{"compound": "CsRbY2Se4", "space_group": "P-6m2, hexagonal", "method": "DFT-PBEsol", "B_0 [GPa]": 39}
{"compound": "Sb3O4Br", "space_group": "P4/mmm, tetragonal", "method": "DFT (LDA)", "heat of formation [eV atom⁻¹]": -1.40}
{"compound": "cubic CaSnO3", "method": "DFT-r2SCAN", "remark": "without LO-TO splitting", "top zone-centre optical mode [cm^-1]": 757}
{"compound": "TiMo2Si2C5", "space_group": "R3m, rhombohedral", "system": "+2% (0001) biaxial strain", "method": "DFT (LDA)", "V/N [Å^3/atom]": 11.8}
{"compound": "SiGe", "space_group": "P3m1", "system": "+4.5% biaxial strain in the (0001) plane", "method": "LAK", "calculated E_gap [eV]": 0.39, "experimental value": "Si0.5Ge0.5 (alloy, amorphous): optical gap 1.43 eV (film, hydrogenated a-Si,Ge:H, about 50 at.% Ge, magnetron sputtered, Tauc plot)"}
{"compound": "ordered ZnSe0.5Te0.5", "space_group": "I-42d, tetragonal", "method": "Stillinger-Weber (force field)", "second-order elastic constant C44 [GPa]": 38.61, "Poisson's ratio (Voigt–Reuss–Hill average)": 0.313, "aggregate compressional wave velocity V_P [km s⁻¹]": 4.632, "speed of sound (shear waves, polycrystal) [km s⁻¹]": 2.418, "Debye characteristic temperature from elastic data [K]": 273.3}
{"compound": "Ga3YN4", "space_group": "R3m, rhombohedral", "method": "DFT-r2SCAN", "static relative permittivity": 12.3}
{"compound": "ScYO3", "space_group": "R-3, rhombohedral", "method": "PET-MAD-S 1.6 (machine-learned potential)", "V/N [Å^3/atom]": 13.0}
{"compound": "Li2HgCl3I", "space_group": "P1, triclinic", "method": "DFT (LDA)", "V/N [Å^3/atom]": 25.3}
{"compound": "RbKP2F8", "space_group": "C2, monoclinic", "method": "AM05", "conduction-band effective mass [m_e]": 1.70}
{"compound": "Pt2In2Sn", "space_group": "P-3m1, trigonal", "method": "DFT-PBEsol", "electron-phonon resistivity at 300 K [uOhm cm]": 24.2}
{"compound": "Zr2VN3", "space_group": "Immm, orthorhombic", "method": "DFT-HSE06", "remark": "without LO-TO splitting", "top zone-centre optical mode [cm^-1]": 560}
{"compound": "Hf3Ti2In", "space_group": "Cmmm, orthorhombic", "method": "MS-PBEl", "density of states within about 0.2 eV of the Fermi energy [states/eV per atom]": 1.239}
{"compound": "ordered Ta0.25Nb0.75Se2", "space_group": "R-3m, rhombohedral", "method": "HSEsol", "calculated E_gap [eV]": 0.00}
{"compound": "In5NP2As2", "space_group": "R3m, rhombohedral", "system": "1 GPa", "method": "DFT (LDA)", "calculated E_gap [eV]": 0.00}
{"compound": "Co2Si", "space_group": "Fm-3m, cubic", "method": "DFT (LDA)", "remark": "doubtful", "highest spin moment of any atom [μB]": 0.000}
{"compound": "AgAsO3", "space_group": "C2/m, monoclinic", "method": "GAM", "conduction-band effective mass [m_e]": 0.26}
{"compound": "HfTiZnCu", "space_group": "P4mm, tetragonal", "system": "at the lattice parameters of HfTiAuCu", "method": "DFT-PBEsol", "ρ_ph(300 K) in the ab plane [uOhm cm]": 19.12, "c-axis electron-phonon resistivity at 300 K [uOhm cm]": 73.04, "electron-phonon mass enhancement parameter λ": 0.276, "electron mean free path at 300 K [nm]": 6.916}
{"compound": "ScNbCo4", "space_group": "F-43m, cubic", "method": "DFT-PBEsol", "Poisson's ratio (Voigt–Reuss–Hill average)": 0.290, "aggregate compressional wave velocity V_P [km s⁻¹]": 6.590, "speed of sound (shear waves, polycrystal) [km s⁻¹]": 3.582, "Debye characteristic temperature from elastic data [K]": 513.2}
{"compound": "MgHfAuZn", "space_group": "F-43m, cubic", "method": "DFT (LDA)", "V/N [Å^3/atom]": 16.7}
{"compound": "CdHgSTe", "space_group": "Pmm2", "method": "PBEsol+D3(BJ)", "remark": "doubtful: it includes the strain energy of another functional's geometry", "heat of formation [eV atom⁻¹]": -0.25}
{"compound": "CuGaC4N4", "space_group": "P-43m", "system": "+1.5% uniaxial strain along [111]", "method": "PET-OMat-S (machine-learned potential)", "ΔE vs. the undeformed cell [meV atom⁻¹]": 0.268, "axial stress under uniaxial loading (tensile positive) [GPa]": 0.353}
{"compound": "Sb2S3", "space_group": "Fdd2, orthorhombic", "method": "DFT-HSE06", "heat of formation [eV atom⁻¹]": -0.14, "experimental value": "Sb2S3 (amorphous, orange): formation enthalpy -36 kcal/mol (298 K)"}
{"compound": "BaSrNF", "space_group": "R3m, rhombohedral", "method": "DFT-PBEsol", "remark": "doubtful", "conduction-band effective mass [m_e]": 0.33}